DFT results

r2SCAN gives LaY3O6 [Ia-3] a La root mean square displacement (1D RMSD) at 0 K of 0.033 angstrom, an Y root mean square displacement (1D RMSD) at 0 K of 0.034 angstrom and an O root mean square displacement (1D RMSD) at 0 K of 0.056 angstrom.